- Ba4N2HBr (R-3m): HISS theoretical band gap 2.30 eV
- (100)-oriented VSiSb surface (P4/nmm), slab thickness = 5.3 Å: HSE12s (remark: doubtful: it includes the strain energy of another functional's geometry) surface energy 1.25 J/m²
- Y3CuZn2 (P4/mmm): r2SCAN+D3(BJ)-ATM volume 21.7 Å³ per atom
- Mg2Ir2Al (Immm): r2SCAN energy of formation -0.58 eV per atom
- (100)-oriented Pd8InAl2 surface (C2/m), slab thickness = 6.4 Å: HSE12 theoretical band gap 0.00 eV
- Sr2AuAl7 (P4mm), neutral Al vacancy (site 4 of 5), 40-atom cell, from the pure elements: OFR2 (remark: doubtful: it includes the strain energy of another functional's geometry) defect formation energy 1.62 eV
- BeNi2Si (P4/mmm), neutral Ni-on-Si antisite, 32-atom cell, from the pure elements: r2SCAN defect formation energy 0.25 eV
- La2Pd6Al (R-3m): r2SCAN lattice constant a 5.826 Å, lattice constant c 17.55 Å, density 9.109 g/cm³, mean distance to the nearest neighbour 2.590 Å, shortest distance between two atoms 2.481 Å
- ZrMnRh2 (P4/mmm), neutral Mn vacancy, 32-atom cell: PBEsol (remark: not the ground state) mean outward shift of the defect site's first shell of neighbours -0.027 Å, largest shift of a host atom 0.164 Å
- Ba3Zn4Ga2 (C2/m): MACE-MPA-0 (machine-learned potential) bulk modulus 26 GPa
- (100)-oriented Ta2VSi2 surface (P4/mbm), slab thickness = 12.9 Å: PBEsol surface energy 2.84 J/m²
- (11-20)-oriented MgSc2MnO6 surface (R-3), slab thickness = 10.5 Å: r2SCAN net moment 0.30 μB per atom